Simulation summary

When the etch step (*O)2SiF2 + HF(g) + NH3(g) → (*O)SiF3 + *OH + NH3(g) (HF breaking the Si-O back bond, with NH3 as the proton's relay) on F/SiO$_2$(0001) (α-quartz, F coverage 9.7 nm⁻²) (supercell cross-section 1.44 nm²) is calculated with rev-vdW-DF2//r2SCAN+rVV10 (remark: r2SCAN+rVV10 missed its lab check on barriers; a barrierless path may exist; a higher saddle may lie on the way; the saddle covers only a later part of the step), the activation energy barrier with the start of the path taken as zero is 0.22 eV and the ΔE$_{TS}$ vs. isolated reactants is -0.63 eV.